First-principles data

When Al substituting for Ga (Al(Ga)) (site 1 of 2) in BaGa4O7 (Pmn21) (1 in 16) is calculated with DFT-HSE06, the energy of substitution is -2.95 eV.
We ran DFT-HSE06 on the Ge2Zn2Zr(100) surface (Cmcm) (7.6 Å film) and found that its electronic DOS in a window of about ±0.2 eV centered on the Fermi energy is 0.339 states/eV per atom.
When a neutral Ga-on-As antisite defect (Ga(As)) (site 4 of 6) in As6GaIn6P (Imm2) (28-atom cell, from the pure elements) is calculated with DFT (LDA), the defect formation energy is 1.69 eV.
We ran DFT-r2SCAN on a neutral Se vacancy (site 1 of 5) in a sheet of NbMo2SSe5 (27-atom cell) (remark: doubtful) and found that its work function φ is 5.48 eV.
We ran DFT-PBEsol on a slab cut parallel to the (100) plane of HfZn4Zr (about 8 Å thick ({11-20} on the underlying hexagonal axes)) and found that its electronic DOS in a window of about ±0.2 eV centered on the Fermi energy is 1.056 states/eV per atom.
We ran DFT-HSE06 on Te substituting for Se (site 1 of 2) in a sheet of Ge4SSe3 (8.33% Te) and found that its computed widest DOS gap near the Fermi level E_F is 1.495 eV and its computed HOMO-LUMO energy gap ΔE_HL is 1.495 eV.
We ran OFR2 on the Ge6MoNb2(001) surface (C222) (6.7 Å film) and found that its electronic DOS in a window of about ±0.2 eV centered on the Fermi energy is 0.881 states/eV per atom.
We ran N12 on the Bi2CuY(100) surface (P4/nmm) (6.7 Å film) and found that its electronic DOS in a window of about ±0.2 eV centered on the Fermi energy is 0.475 states/eV per atom.
We ran vdW-DF2 on the (100) surface of Zn4O3S (I-42m) (9.6 Å film) and found that its E_vac − E_VBM is 5.18 eV.
When As4Ga7HgP4 (P1) (close pair) is calculated with MS1 (remark: doubtful: it includes the strain energy of another functional's geometry), the energy of the pair relative to the two isolated defects is -0.279 eV.
When Y2Sc3InN6 (Pmmm) is calculated with DFT-HSE06, the computed widest DOS gap near the Fermi level E_F is 1.460 eV and the computed HOMO-LUMO energy gap ΔE_HL is 1.460 eV.
We ran SevenNet-l3i5 (machine-learned potential) on Co2Cu2MgY (Imm2) (remark: doubtful: the cell and its end members may not have kept one structure) and found that its mixing energy relative to MgYCu4 and MgYCo4 in the F-43m structure is 16.41 meV per atom.
We ran DFT-r2SCAN on the Au2PdZn3Zr3(10-10) surface (P-62m) (19.3 Å film) and found that its electronic DOS in a window of about ±0.2 eV centered on the Fermi energy is 0.727 states/eV per atom.
When the neutral Rh vacancy (V(Rh)) in MgMoRh2 (P4/mmm) (32-atom cell) is calculated with r2SCAN+SOC, the electronic DOS in a window of about ±0.4 eV centered on the Fermi energy is 0.649 states/eV per atom.
We ran LAK on Cd substituting for Mg (Cd(Mg)) (8-fold site) in Au3Mg5 (P63/mcm) (1 in 20) (remark: doubtful) and found that its electronic DOS in a window of about ±0.4 eV centered on the Fermi energy is 0.307 states/eV per atom.
We ran r2SCAN+SOC on the neutral Ag vacancy (V(Ag)) (site 2 of 3) in Ag4Ba2GaZn3 (P-4m2) (30-atom cell) and found that its electronic DOS in a window of about ±0.4 eV centered on the Fermi energy is 0.513 states/eV per atom.